DFT results

When the reaction Ru(tmm)(CO)3 → Ru(tmm)(CO)2* + CO (Ru(tmm)(CO)3 = tricarbonyl(trimethylenemethane)ruthenium) at a full inhibitor layer of (tert-butyl)(dimethylamino)dimethylsilane (bound by SiMe2(tBu)(NMe2) + H* → SiC6H15* + C2H7N; 2.1 per nm²), less one molecule per cell, on amorphous SiO2 with 4.1 OH per 100 Å² of surface (surface cell area 1.45 nm², p = 10 Pa) is calculated with transition-state theory on HSE06-D3(BJ)//r2SCAN+rVV10 (remark: not checked against measurements; one patch of a glass that a learned potential made; the slab has a lower form; with estimated vibrations), the activation energy of the reaction from the adsorbed state, from the local Arrhenius slope at 250 °C is 1.79 eV, the log10 of the forward rate constant from the adsorbed state (s⁻¹) at 250 °C is -5.3, the log10(k_−1/s⁻¹) for the reverse step at 250 °C is 10.6 and the base-10 logarithm of the reactive sticking coefficient, 250 °C is -17.3.